lanthanum cadmium arsenide (LaCd3As3) (Cmcm) / an optimally tuned hybrid with spin-orbit coupling / theoretical VBM–CBM gap: 1.01 eV
ZnAlAsSe (R3m) / DD-r2SCANH with spin-orbit coupling / theoretical VBM–CBM gap: 2.65 eV
Nb5Ge3B (P6_3/mcm) / r²SCAN / theoretical VBM–CBM gap: 0.00 eV
Ba2NCl (R-3m) / DD-r2SCANH with spin-orbit coupling / theoretical VBM–CBM gap: 2.47 eV